Simulation summary

crystal & space group & theory & compression modulus [GPa] \\
\hline
orthorhombic LiMgN & - & r²SCAN & 104 \\
Y3NiAl3Si2 & P-62m & r²SCAN & 98 \\
CrFe3As4 & P-42m & r²SCAN & 18 \\
LiTa2N3 & P3_112 & GGA-PBEsol & 278 \\
AcB3O6 & R-3c & r²SCAN+rVV10 & 83 \\
KLiY2Ge2S6 & P2_1/m & GGA-PBEsol & 21 \\
Sc8WN10 & C2/m & r²SCAN & 205 \\
CeGeAsO6 & P312 & r²SCAN & 169 \\
Zr5TiNi6As5P & P2_1/m & r²SCAN & 173 \\
Ba5Ru4O15 & R-3m & r²SCAN & 109 \\
TaNb2B4 & Immm & r²SCAN & 291 \\
Sr2YPaO6 & P2_1/c & r²SCAN & 128 \\
Ca2Th3Ge3 & P63/mcm & GGA-PBEsol & 68 \\
pyrite-type OsS2 & Pa-3 & r²SCAN & 208 \\
LiTaSiO5 & Pnma & r²SCAN & 123 \\
BiSc3(BO3)4 & R-3 & r²SCAN & 163 \\